| compound | case | functional | remark | initial-state contribution to the Zr 3d XPS binding-energy shift from the pristine crystal, averaged over 2 atoms 2.7 Å from the defect centre [eV] | Zr 3d EB(defective) − EB(pristine) in the initial-state picture for an atom 3.1 Å from the defect centre [eV] | Zr 3d EB(defective) − EB(pristine) in the initial-state picture for an atom 3.4 Å from the defect centre [eV] |
|---|---|---|---|---|---|---|
| baddeleyite (zirconium oxide) | hafnium–vacancy defect pair (Hf_Zr–Vac_O), charge 0, on the O site with 4 Zr at 2.15 to 2.27 Å | DFT (r2SCAN) | such values missed their lab check, which had only other elements | -0.43 | -0.23 | -0.01 |